DFT results

TeOF₂ (space group P2₁); r2SCAN; magnetization M 0.00 μB/atom
AuCu3-type ThSn3 (space group Pm-3m); r2SCAN+rVV10; spectral width of the hyperbolic region 0.00 eV; CIE 1976 a,b chroma 2; L* 85; CIELAB a* -1; b* value 2; minimum ħω_p over polarizations 7.44 eV
CuGe2P3 (space group Imm2); HSE06+D3; calculated electronic band gap 0.47 eV [experimental value: CuGe2P3 (phase not stated): band gap 0.9 eV (298 K)]
Cu₂RbCsSe₂ (space group Amm2); r2SCAN+rVV10; formation energy per atom -0.81 eV atom⁻¹